Calculated properties

Within GGA-PBE, SnGe3Si2N8 (Pm) is found to have a mean distance from Si to its 4 nearest neighbours of 1.761 Å.

Y2SiGeO7 (Cm) was studied in GGA-PBEsol, where its mean distance from Si to its 4 nearest neighbours equals 1.645 Å and its mean distance from Ge to its 4 nearest neighbours equals 1.750 Å.

Within GGA-PBE, Ga2Al2SiGeO10 (P1) is found to have a mean distance from Si to its 4 nearest neighbours of 1.651 Å.

Within GGA-PBE, SnSi2O6 (C2) is found to have a mean distance from Si to its 4 nearest neighbours of 1.646 Å.

Within GGA-PBE, LiAlSi2O6 (C2/c) is found to have a mean distance from Si to its 4 nearest neighbours of 1.639 Å.

Within GGA-PBEsol, Mg2SnSiN4 (Pc) is found to have a mean distance from Si to its 4 nearest neighbours of 1.784 Å.

SiGeC2 (Cm) was studied in GGA-PBEsol, where its mean distance from Si to its 4 nearest neighbours equals 1.889 Å and its mean distance from Ge to its 4 nearest neighbours equals 1.975 Å.

CdSnSi2O7 (C2) was studied in GGA-PBE, where its mean distance from Si to its 4 nearest neighbours equals 1.645 Å.

Ge9Sn2Si (Cm) was studied in LDA, where its mean distance from Si to its 4 nearest neighbours equals 2.383 Å and its mean distance from Sn to its 4 nearest neighbours equals 2.584 Å.

Ge3Si3N8 (Pm) was studied in GGA-PBEsol, where its mean distance from Si to its 4 nearest neighbours equals 1.750 Å.

LiSiTaO5 (C2/c) was studied in GGA-PBEsol, where its mean distance from Si to its 4 nearest neighbours equals 1.636 Å.

Within GGA-PBEsol, Zn4Si3GeN8 (P1) is found to have a mean distance from Si to its 4 nearest neighbours of 1.755 Å.

GeSiO4 (C2) was studied in GGA-PBEsol, where its mean distance from Si to its 4 nearest neighbours equals 1.629 Å.

Within GGA-PBEsol, Ge3Sn3Si2 (Cm) is found to have a mean distance from Si to its 4 nearest neighbours of 2.542 Å and a mean distance from Sn to its 4 nearest neighbours of 2.610 Å.

Within r²SCAN, Si4SSe7 (C2) is found to have a mean distance from Si to its 4 nearest neighbours of 2.271 Å.

Within GGA-PBEsol, SnSiO4 (P21) is found to have a mean distance from Si to its 4 nearest neighbours of 1.634 Å.